Calculated properties

* Pd3Se2 [Cmcm, #63], Br_Se center (8-fold site), 1 in 12: HSE06 (remark: doubtful: it includes the strain energy of another functional's geometry) substitution energy E_sub 0.52 eV
* hexagonal ZrO(10-11) surface [P-62m, #189], 5.2 Å film: HSE06 (remark: doubtful: it includes the strain energy of another functional's geometry) surface formation energy 1.65 J m⁻²
* Pb2CdBeAs4 [C2, #5]: r2SCAN cell volume per atom 26.5 Å^3/atom
* Sc2GeSe4 [R3m, #160], V_Se (q = 0) center (site 4 of 4), 28-atom cell, from the pure elements: r2SCAN+D3(BJ)-ATM (remark: doubtful: it includes the strain energy of another functional's geometry) formation energy 4.03 eV